Simulation summary

AgIn4AlSe8 [P-42m]
functional: r²SCAN
ρ: 5.105 g/cm3
mean NN distance: 2.517 Å
unit-cell parameter a: 5.838 Å
c lattice constant: 11.70 Å
mean Ag-site bond distance (CN = 4): 2.653 Å

Sr5MgO6 [C2/m], (100) plane strained biaxially by +2%
functional: optB88-vdW
calculated E_g (direct): 3.408 eV

Sr2Sb2O2S3 [C2/m]
functional: r²SCAN
directional harmonic mean hole mass ⟨1/m_h*⟩⁻¹: 0.563 m_e

TiWP2 [P-3m1]
functional: MS2
cell volume per atom: 14.6 A^3/atom

CaPdBi2O6 [R3]
functional: HSE
calculated E_g (direct): 2.495 eV

KRbSnCl6 [P3m1]
functional: HSE
calculated E_g: 4.04 eV

stannite Cu2ZnSiTe4 [I-42m], at 1.5 GPa
functional: DD-RSH-CAM
calculated E_g: 1.25 eV
lab value: Cu2ZnSiTe4 (stannite, I-42m) at ambient pressure: band gap = 1.47 eV (300 K, direct)

Hf2SnS4TeSe [Cm], +2.25% shear, axes [100] and [010]
functional: rVV10
remark: without LO-TO splitting
ω_max(Γ): 304 cm⁻¹

In2GaTeSe2 [P3m1], +0.8% axial strain in the [11-20] direction
functional: PET-OMAD-S+D3(BJ) (machine-learned potential)
remark: without LO-TO splitting
ω_max(Γ): 256 cm⁻¹

ZrRuGa [Imma]
functional: GGA-PBEsol
E_f: -0.55 eV per atom

WC-type molybdenum mononitride
functional: N12
lowest zone-center optical phonon frequency (negative if imaginary): 505.8 cm⁻¹

TiMo3S5Se3 [P3m1]
functional: r²SCAN+rVV10
remark: without LO-TO splitting
ω_max(Γ): 412 cm⁻¹